Al$_{2}$CaH$_{8}$ in P2$_{1}$/c was studied in r2SCAN, where its STH level depth equals 2.81 eV and its self-trapping energy of the hole polaron equals 0.638 eV.

Within r2SCAN, ScInF6 in R-3 is found to have a STH level depth of 4.46 eV and a self-trapping energy of the hole polaron of 1.97 eV.

HgRb$_{2}$O$_{2}$ in I4/mmm was studied in r2SCAN, where its STH level depth equals 0.90 eV and its self-trapping energy of the hole polaron equals 0.34 eV.

Within r2SCAN, Li$_{2}$MgGeO$_{4}$ (lithium magnesium germanate) in Pmn2$_{1}$ is found to have a STH level depth of 2.20 eV and a self-trapping energy of the hole polaron of 0.88 eV.